At the DFT-LDA level, h-BN [P63/mmc] (-0.75% biaxial strain in the (0001) plane) shows a min. optical phonon freq. at Γ (imag. as negative) of 45.32 1/cm.

According to SevenNet-l3i5 (machine-learned potential), Al6PAs3Sb2 [#156] has a volume of 25.1 Å3/atom.

At the DFT (r2SCAN) level, Fe4Co3Ni [#123] (P4/mmm order with 33% unlike pairs) (remark: doubtful: it includes the strain energy of another functional's geometry) shows an energy difference ΔE with respect to the Im-3m ordered configuration of -3.246 meV per atom.

At the TPSS level, PdNiGeSi [Pmn21] (+4.5% biaxial strain in the (001) plane) shows a volume of 14.6 Å3/atom.

At the DFT (PBEsol) level, Mg2ZnO3 [#71] (+4.5% biaxial strain in the (001) plane) (remark: doubtful) shows a hole eff. mass (directional harmonic avg.) of 1.843 m0.

According to DFT (r2SCAN), indium monoantimonide [#129] (remark: doubtful) has a D(E) averaged from about 0.2 eV below to about 0.2 eV above EF of 0.456 states/eV per atom and a mean Fermi velocity ⟨vF⟩ of 8.326 10⁵ m/s.

According to PET-OMat-S (machine-learned potential), MgHg4Se3Te2 [#160] has a volume of 32.5 Å3/atom.

According to MACE-MPA-0 (machine-learned potential), Ga3NAs2 [#156] has an elastic modulus C44 of 29.72 GPa, a Poisson's ratio (Voigt–Reuss–Hill average) of 0.340, a Vickers hardness (empirical model) of 3.854 GPa, a longitudinal sound speed in the polycrystalline material of 4.466 km/s, a S-wave velocity of the polycrystalline material of 2.198 km/s and a Debye temperature from elastic constants of 272.8 K.